Computed values

Crystal	Space group	Method	Result
CsNa3(NO3)4	R32	HSE	calculated Eg^dir 4.81 eV; bandgap calculated with spin–orbit coupling (SOC) 4.81 eV
Gd2Cl5	P2_1/m, #11	HSE	calculated Eg^dir 1.47 eV